DFT results

| formula | case | method | remark | energy relative to the wurtzite phase [meV per formula unit] |
|---|---|---|---|---|
| zinc blende Al0.67Sc0.33N with Lu on 2.08% of the cation sites | stress-free, one quasi-random Al31Sc16LuN48 cell | DFT-r2SCAN | not checked against measurements | 108.6 |
| Ca+Ta co-substituted rocksalt GaN (cation-site fractions: 4.17% Ca, 2.08% Ta) | zero external stress, random alloy modelled by one Ga45Ca2TaN48 SQS | HSE06 on r2SCAN+rVV10 geometries | the same calculation in r2SCAN+rVV10 missed its lab check | 832.4 |
| layered hexagonal (held flat) GaN with Dy on 8.33% of the cation sites | stress-free, one quasi-random Ga44Dy4N48 cell | HSE06 on r2SCAN+rVV10 geometries | not checked against measurements | 421.8 |
| layered hexagonal GaN alloyed with Ca and Nb (4.17% and 2.08% of the cation sublattice, respectively), flat layers imposed | zero external stress, random alloy modelled by one Ga45Ca2NbN48 SQS | DFT (LDA) | not checked against measurements | 415.2 |
| rock salt ZnO with Na on 4.17% of the cation sites and Sc on 4.17% of the cation sites | stress-free, one quasi-random Zn44Na2Sc2O48 cell | DFT-r2SCAN | the same calculation in r2SCAN+rVV10 missed its lab check | 146.8 |
| zinc-blende-type Ga0.75Sc0.25N alloyed with Y at a cation fraction of 2.08% | zero external stress, random alloy modelled by one Ga35Sc12YN48 SQS | DFT-r2SCAN | not checked against measurements | 58.1 |
| layered hexagonal (held flat) Al0.75Sc0.25N with Ga on 8.33% of the cation sites | stress-free, one quasi-random Al32Sc12Ga4N48 cell | r2SCAN+rVV10 | not checked against measurements | 137.4 |
| rock-salt GaN doped with 41.7 at.% Lu (cation basis) | zero external stress, random alloy modelled by one Ga28Lu20N48 SQS | DFT (LDA) | the same calculation in r2SCAN+rVV10 missed its lab check | 281.6 |
| layered hexagonal GaN (layers constrained to be planar) co-doped with 4.17% Mg on the cation sublattice and 4.17% O on the anion sublattice | zero external stress, random alloy modelled by one Ga46Mg2N46O2 SQS | DFT-r2SCAN | not checked against measurements | 451.5 |
| Be-substituted ZnO in the layered hexagonal phase, kept flat, with Be at 8.33% cation-site occupancy | zero external stress, random alloy modelled by one Zn44Be4O48 SQS | DFT (LDA) | not checked against measurements | 155.4 |
| Hf-doped rocksalt AlN with Hf on 6.25% of cation sites and charge-compensating cation vacancies on 2.08% | zero external stress, random alloy modelled by one Al44Hf3N48 SQS | HSE06 on r2SCAN+rVV10 geometries | the same calculation in r2SCAN+rVV10 missed its lab check | 233.6 |
| layered hexagonal (held flat) AlN with Be on 4.17% of the cation sites and Hf on 4.17% of the cation sites | stress-free, one quasi-random Al44Be2Hf2N48 cell | HSE06 on r2SCAN+rVV10 geometries | not checked against measurements | 197.6 |